Simulation summary

crystal  symmetry  system  functional  result
GaInAlSb3  Pmn21, orthorhombic  2:2 superlattice  PBE  mean distance from Al to its 4 nearest neighbours 2.712 Å
AlGaAsSb  Pm  2 + 2 superlattice  LDA  mean distance from Al to its 4 nearest neighbours 2.551 Å; mean distance from Ga to its 4 nearest neighbours 2.536 Å